DFT results

With PBEsol, we obtain for Co [#194] (under a constant hydrostatic tension of 2 GPa, in shear on (0001) along [1-100], other stresses relaxed, stress and strain counted from the hydrostatic state) a separation of the neighboring cobalt atoms pulled apart most when sheared to 10.5% strain of 2.671 Å and a separation of the neighboring cobalt atoms pulled apart most when sheared to 14% strain of 2.811 Å.

With r²SCAN, we obtain for the 11 non-hydroxyl O atoms (those within 4 Å of the defect) at interstitial H (charge +1; as a hydroxyl; nearest metals Zn at 2.4 Å, Zn at 2.4 Å, In at 2.5 Å, In at 2.6 Å and Ga at 2.7 Å) in amorphous indium gallium zinc oxide with an atomic ratio of In:Ga:Zn = 2:1:2 (remark: not checked against measurements; a learned potential made the glass; without the cell's charged background, about 0.2 eV higher per unit of positive charge) a mean O 1s binding energy shift in the initial-state approximation, relative to the same atoms without the defect of 0.22 eV.

With PBEsol ΔSCF on r²SCAN+rVV10 geometries, we obtain for a Ti atom (bonded to 4 Cl, and to N and 2 Ta of the surface) of intact adsorbed TiCl4 on clean c-TaN(100) with a distorted structure (coverage 0.65 per nm²) (remark: its lab check passed, but had no case like this; the thin slab distorts; the surface is metastable, as it has a lower form; the slab is probably too thin, so it may be 0.4 eV off; its calibration, in a metal, may not carry over; less sure for a transition metal in a compound) a Ti 2p3/2 binding energy (referenced to the Fermi level, calibrated to one measured line) of 454.51 eV.

Calculations on the reaction Ni(dmap)2* → Ni(dmap)* + dmap* on Al/Ni-terminated NiAl(110) precovered with 1.8 CH3CH(CH2)CH3 per nm² (1.64 nm² cell, dmap: 1-dimethylamino-2-propoxide) with harmonic transition-state theory on optB88-vdW//rev-vdW-DF2 (remark: the same calculation in rev-vdW-DF2 missed its lab check on clean surfaces' barriers; the path may rise further; any barrier to entering the layer is left out; only an estimate, as no saddle converged; may be too fast, as any rise to the separated fragments isn't counted; DFT didn't follow the whole path) yield a common logarithm of the reaction probability per surface collision from the gas phase at 300 °C, layer blocking not included of 0.0.

Calculations on interstitial hydrogen near the interface of amorphous SiO2 on (-201) β-Ga2O3 (5.9 Å into the amorphous SiO2 from interface 2, bonded to 1 O at charge +1, bonded to 1 Si at charge -1) with r²SCAN (remark: one site in one model; shallow levels aren't counted; includes a wider rearrangement of the stack; its depth differs with its charge) yield a stable charge with the Fermi level at the VBM of β-Ga2O3 of 1 e and a most stable charge state q with Fermi level at the conduction-band minimum of β-Ga2O3 of -1 e.

With r²SCAN, we obtain for the 11 O atoms (those within 4 Å of the defect) at an O vacancy (charge 0; the missing O was bonded to 1 Ga and 2 Zn; nearest metals Zn at 1.3 Å, Ga at 1.6 Å, Ga at 2.8 Å, Zn at 2.9 Å and Zn at 3.4 Å) in amorphous indium gallium zinc oxide with an atomic ratio of In:Ga:Zn = 1:3:6 (remark: not checked against measurements; a learned potential made the glass) a mean O 1s binding energy shift in the initial-state approximation, relative to the same atoms without the defect of 0.05 eV.

Calculations on an iron substitutional on tin in rutile O2Sn (in its lowest form at each charge) with HSE06 (remark: the supercell may bias an open shell's anisotropy; not checked against measurements) yield a Fermi level above EV at which the stable charge state changes between +1 and 0, for a hydrostatic volume change of -1.5% of 0.697 eV, a Fermi level above EV at which the stable charge state changes between +1 and 0, for a hydrostatic volume change of +1.5% of 0.526 eV, a (+1/0) charge transition level above the VBM at +2% biaxial strain in the (001) plane of 0.391 eV, an ε(+1/0) − E_VBM under [100] uniaxial stress at -1% strain of 0.637 eV and an ε(+1/0) − E_VBM under [100] uniaxial stress at +1% strain of 0.586 eV.

With RPBE on r²SCAN geometries, we obtain for an iron substitutional on silicon in NbSi2 [#180] (remark: not checked against measurements) a solution energy of Fe relative to bulk Fe and bulk Si of 1.41 eV.

Calculations on a Ti atom (in Cl3Ti; bonded to 3 Cl, and to 3 Ir of the surface) of the adsorbed product of the step TiCl4 → TiCl3* + Cl* on bare Ir(111) (coverage 0.98 per nm²) with r²SCAN ΔSCF on r²SCAN+rVV10 geometries (remark: not checked against measurements; the product may have lower forms; less sure for a transition metal in a compound) yield a Ti 2p3/2 BE shift from Ti with 4 bonded Cl neighbors in TiCl4 vapor (WF of the adsorbate-free surface added) of -4.20 eV, a titanium 2p3/2 chemical shift (initial-state part, relative to titanium bonded to 4 Cl in TiCl4 vapour, after adding the work function of the surface without adsorbates) of -0.82 eV and a final-state (FS) term of the Ti 2p3/2 CLS (ref. Ti bound to 4 Cl in TiCl4 gas, adsorbate-free surface WF added) of -3.38 eV.

Calculations on an N atom (bonded to 2 C and Ga) of intact adsorbed Ga(NMe2)3 on amorphous InGaZnO4 with 6.9 OH groups/nm² (coverage 0.86 per nm²) with r²SCAN ΔSCF on r²SCAN+rVV10 geometries (remark: not checked against measurements; one small patch, and a learned potential made the glass; the surface is metastable, as it has a lower form; a bond of the surface opens) yield a core-level N 1s binding-energy shift (relative to N bonded to 2 C and Ga in gaseous Ga(NMe2)3) of -0.79 eV, an initial-state part of the N 1s shift (relative to N bonded to 2 C and Ga in gaseous Ga(NMe2)3) of 0.04 eV and a final-state (screening) part of the N 1s shift (relative to N bonded to 2 C and Ga in gaseous Ga(NMe2)3) of -0.83 eV.

Calculations on isolated Ta_ad on Ru(0001) (biaxial tension, ε = 1.5%) with r²SCAN+rVV10 (remark: this method missed its lab check on metal adatoms) yield an adatom binding energy relative to the free atom (negative = bound) of -8.174 eV.

With PBE0-D3(BJ)//ωB97X-D3(BJ), we obtain for the gas-phase dissociative ionization e⁻ + Ta(NMe2)2 → Ta(NMe2) + NMe2⁺ (rearranged) + 2 e⁻ (remark: not checked against measurements) a 0 K thermochemical threshold energy of 9.72 eV.

Calculations on the reaction H2O* → OH* + H* on Si-terminated IrSi(011) (axes b < a < c) precovered with 15.3 Si per nm² (1.57 nm² cell) with harmonic transition-state theory on optB88-vdW//rev-vdW-DF2 (remark: the same calculation in rev-vdW-DF2 missed its lab check on clean surfaces' barriers; the surface itself rearranges; the layer is metastable) yield a log₁₀ of the forward rate constant kf (s⁻¹) at 200 °C of 11.1, a log₁₀ of the forward rate constant kf (s⁻¹) at 300 °C of 11.3, a log₁₀ of the forward rate constant kf (s⁻¹) at 400 °C of 11.5 and a log10 of the backward rate constant in site⁻¹ s⁻¹ at 300 °C and unit coverages of -6.1.

With PBEsol, we obtain for a perfect crystal of fcc Cu (pulled normal to (22-1) at 0 K with the lateral lattice held and no shear, in its smallest cell, which allows no slip) (remark: not checked against measurements) an ideal tensile strength σ_max (peak normal stress) of 24.2 GPa.

Calculations on a mercury substitutional on aluminum in 2H-AlN (charge 0, spin 1/2, about C3v symmetry, nucleus: N with 3 Al at 1.89 Å and 1 Hg at 2.27 Å, with the most spin) with HSE06 yield a ¹⁴N isotropic hyperfine coupling constant of 16.2 MHz, a nitrogen-14 anisotropic hyperfine parameter (A∥ − a)/2 of 26.7 MHz, a ¹⁴N nuclear quadrupole coupling constant of 5.34 MHz, a quadrupolar asymmetry parameter ηQ of 0.00, a Voronoi spin population of the atom of 0.541 electrons and a s-projected spin magnetization within the atom's PAW sphere of 0.013 electrons.

With r²SCAN, we obtain for N bound to the Ti vacancy in Si2Ti [#63] (N next to 3 Si and 1 Ti, including the vacancy's formation, N taken from NH3 with release of H2, removed Ti referred to the pure element) (remark: not checked against measurements) an E_sol (no ZPE) of 3.97 eV and an E_sol (with ZPE) of 3.57 eV.

Calculations on Ca on Ga's site next to Cd on Ga's site in wurtzite GaN [P63mc] (in its lowest form at each charge) with HSEsol (remark: not checked against measurements) yield a lowest principal value of the force dipole tensor at defect charge q = -1, Fermi level at the top of the valence band (positive when it dilates the crystal) of 21.0 eV, an intermediate principal double-force moment of the defect (elastic dipole, positive = expansive), charge -1, Fermi level at the top of the valence band of 25.9 eV and a maximum principal elastic dipole, charge -1, EF − E_VBM = 0 (positive for expansion) of 26.2 eV.

With r²SCAN ΔSCF on r²SCAN+rVV10 geometries, we obtain for a surface Hf atom (bonded to 6 O, and to Cl of the adsorbate; 1.1 Å below the adsorbate-free surface's top heavy atom) beside the adsorbed product of the step O-H* + AlMe2Cl → O-AlMeCl* + CH4 on hydroxylated m-HfO2(001) at a bridging OH coverage of 7.6 nm⁻² (coverage 0.95 per nm²) (remark: its lab check passed, but had no case like this; the product may have lower forms; less sure for a transition metal in a compound) a Hf 4f7/2 core-level shift with respect to the substrate line of 0.03 eV, an initial-state part of BE(Hf 4f7/2) − BE(substrate Hf 4f7/2) of -0.12 eV and a final-state contribution to the Hf 4f7/2 core-level shift relative to the substrate peak of 0.15 eV.

Calculations on a Ge atom (bonded to 1 Si at 2.41 Å and 2 Ge at 2.46 to 2.53 Å; 2.0 Å from the defect's centre; 4.8 Å into the Si0.5Ge0.5 from the interface) at a Ge vacancy (charge -1; spin moment 1 μB; 3.5 Å into the Si0.5Ge0.5 from the interface) in a stack of pseudomorphic Si0.5Ge0.5 on Si(001) with HSE06 (remark: one small model of the interface) yield a ground-state intrinsic atomic orbital (IAO) charge on the germanium atom of -0.14 e.

Calculations on B on C's site next to B on Si's site in 3C-SiC [F-43m] (3C polytype, charge +1, spin 1/2, about Cs symmetry, nucleus: B with 3 C at 1.64 Å, part of the defect, 2.51 Å from the atom with the most spin) with r²SCAN on HSE06 geometries (remark: probably depends on the cell's size) yield a ¹¹B quadrupolar coupling constant CQ of 3.80 MHz and a Voronoi spin population of the atom of 0.003 electrons.

With PBEsol ΔSCF on r²SCAN geometries, we obtain for the complex formed by sodium at an interstitial site and a tin substitutional on silicon in low quartz (O2Si) (charge +1, atom: Sn with 4 O at 1.91 to 1.94 Å, part of the defect) (remark: such values missed their lab check, which had only other elements) a Sn 3d core-level binding energy shift relative to substitutional Sn on the Si site in charge state 0 of 0.92 eV.

With DD-PBE0 on r²SCAN geometries, we obtain for a single interstitial Mo atom in a-Al3O3N (charge +3, Fermi level at mid-gap, mean over cells' lowest sites) (remark: not checked against measurements; a learned potential made the glass; the glass settled further in some cells) a solution energy relative to an isolated Mo atom of -2.09 eV.

With PBEsol on r²SCAN+rVV10 geometries, we obtain for a wurtzite-type Al0.67Sc0.33N(0001) capacitor with Ti-terminated TiN(111) electrodes at zero bias (8 cation planes thick, ordered alloy with zigzag chains of the rarer cation, rock-salt TiN strained to fit the film, abrupt single-domain model, with Ru in place of the metal of the electrode's first plane at its top interface, at the bottom electrode) (remark: the same calculation in r2SCAN+rVV10 missed its lab check; the electrode is strained by up to 5.6%; an electrode reconstructed; includes any change in the interface's bonding) an n-type Schottky barrier for P away from the electrode relative to P toward it of -0.88 eV.

Calculations on the nearest metal to an H on metal at an O vacancy holding one H (charge +1) in amorphous indium gallium zinc oxide with an atomic ratio of In:Ga:Zn = 1:1:2 with HSE06 on r²SCAN geometries (remark: such values missed their lab check; a learned potential made the glass; some sites include a lasting rearrangement of the glass) yield a mean absolute ⁶⁷Zn quadrupolar coupling constant C_Q over 12 sites where that atom is Zn of 23.9 MHz, an unsigned ⁶⁷Zn QCC (C_Q), min. over 12 Zn sites of 13.3 MHz, a max abs(C_Q) of ⁶⁷Zn over 12 sites where the atom is Zn of 42.1 MHz, a ⁶⁷Zn NQCC (C_Q) magnitude scatter (1σ, N = 12 Zn sites) of 7.5 MHz, a ⁷¹Ga nuclear quadrupole coupling constant C_Q (mean absolute value, 9 sites with Ga in that position) of 13.3 MHz and a smallest magnitude of the ⁷¹Ga quadrupole coupling constant C_Q over 9 sites where the metal is Ga of 6.5 MHz.

With ωB97X-D3(BJ), we obtain for the gas-phase protolysis NiCp2 + HBr → NiCpBr + CpH a Ni-Br bond length in the first product (bond formed by the reaction) of 2.23 Å, a Mayer bond index for the Ni-Br bond formed in the first product of 1.03, a q_Ni (Hirshfeld, product 1) of 0.23 e, a new H–C bond length in the second product of 1.11 Å and a H–C Mayer bond order in the second product (new bond) of 0.92.

Calculations on a surface Ga atom (bonded to H and 3 O; 0.2 Å below the adsorbate-free surface's top heavy atom) beside reacted SiHMe3 (split into C3H9Si (on O) and H (on Ga)) on beta-Ga2O3 (010) (clean surface) (coverage 0.73 per nm²) with r²SCAN on r²SCAN+rVV10 geometries (remark: the surface is metastable, as it has a lower form; other products may be lower) yield a Q_Bader of Ga (ground state) of 1.60 e and a final-state Bader charge of Ga, including the core-hole charge of 1.98 e.

Calculations on the SiCl2* → SiCl* + Cl* elementary reaction on Si-terminated Mo3Si ((110) facet) with an Cl precoverage of 4.4 per nm² (1.35 nm² cell) with rev-vdW-DF2 (remark: not checked against measurements) yield a ΔE of reaction with adsorbates at infinite separation of -0.07 eV.

Calculations on a nitrogen substitutional on oxygen in hafnon (HfO4Si) (net spin 1 μB at charge +2 and 0 μB at charge +1, in a metastable form at charge +1) with DD-r²SCAN (remark: one charge is never the lowest (negative U); the same atoms are lower as another defect) yield a (+/2+) CTL above the VBM of 2.26 eV and a (+/2+) CTL below the CBM of 6.33 eV.

Calculations on an O vacancy near the interface of GeO2 on Ge(001) (2.7 Å into the amorphous GeO2 from interface 1, at a site bonded to 2 Ge) with HISS (remark: one site in one model; a metastable level in HSE06; includes a wider rearrangement of the stack; the carrier is trapped on other atoms nearby; its rebonding leaves an atom further out short of a bond; not converged with the cell's size; a charge may be bound only by the small cell; the same calculation in HSE06 missed its lab check) yield an Et − Ev (-1/-2), Ge of 0.51 eV.

Calculations on the gas-phase ligand exchange NbI5 + SiCl4 → NbClI4 + SiCl3I with PW6B95-D3(BJ)//ωB97X-D3(BJ) (remark: not checked against measurements) yield an enthalpy of activation at 298 K (singlet pathway, from separated reactants) of 80.0 kJ/mol.

Calculations on the Co(CO)3(NO)/CoSi(100) adsorption system (Co/Si-terminated, 5.1 CH3/nm² preadsorbed) (1.17 nm² cell) with RPBE//rev-vdW-DF2 (remark: the same calculation in rev-vdW-DF2 missed its lab check on clean surfaces; the surface itself rearranges; the layer rearranges into a higher form than its reference, and a lower one may exist; an adsorbed state may be short-lived) yield an adsorption energy, with more negative values meaning stronger binding of 0.35 eV.

With PBEsol on HSE06 geometries, we obtain for the complex formed by hydrogen at an interstitial site and a fluorine substitutional on oxygen in periclase (MgO) (charge +1, spin 1/2, about C3v symmetry, nucleus: Mg with 6 O at 2.08 to 2.12 Å, 3.59 Å from the atom with the most spin, mean of 6 alike) (remark: this charge is never the stable one; the isotropic part lacks core polarization) an A_iso(²⁵Mg) of -1.24 MHz and an anisotropic ²⁵Mg hyperfine coupling constant b (A∥ = a + 2b) of -0.20 MHz.